First-principles data

The (010) face of InAg2 (Pnma) (8.4 Å film) was studied in PET-MAD-S 1.6 (machine-learned potential), where its γ_surf equals 0.82 J/m2.
Si3GeO8 (P-4) was studied in RS-DDH, where its onset energy of strong light absorption (abs. coeff. 10/μm) equals 10.79 eV, its R(589 nm) equals 2.925 %, its optical constant n at 589 nm equals 1.413, its imaginary refractive index (589 nm) equals 0.000, its optical constant n at 193 nm equals 1.469 and its imaginary refractive index (193 nm) equals 0.000.
Within DFT (r2SCAN), a neutral Ti-site vacancy (V_Ti) (8-fold site) in Ti2Te3 (R-3) (30-atom cell, Te-rich) is found to have a defect formation enthalpy ΔHf of -0.95 eV.
Within DFT-PBEsol, a neutral Pt-site vacancy (V_Pt) in PtHfSc (Pnma) (24-atom cell, from the pure elements) is found to have a defect formation enthalpy ΔHf of 4.19 eV.
Within PET-OMat-S (machine-learned potential), NiSrGeN (P4/nmm) is found to have a G_Hill of 42.48 GPa, an E_VRH of 110.6 GPa, a single-crystal elastic constant C11 of 135.3 GPa, a single-crystal elastic constant C12 of 59.53 GPa, a single-crystal elastic constant C13 of 70.82 GPa and a single-crystal elastic constant C33 of 175.3 GPa.
The (110) face of AlIn2P3 (Cmc2_1) (11.9 Å film) was studied in hybrid DFT (HSE06), where its electron affinity χ equals 3.49 eV.
Ca substituting for Y (site 2 of 2) in YPtAs (P63/mmc) (25% Ca) was studied in hybrid DFT (HSE06), where its mean density of states in a window of roughly ±0.4 eV centred on EF equals 0.184 states/eV per atom.
Si on the Bi site (Si_Bi) in BiIn2Ni2 (P3m1) (1 in 6) was studied in r2SCAN+SOC (remark: doubtful: it includes the strain energy of another functional's geometry), where its substitutional energy equals -0.90 eV.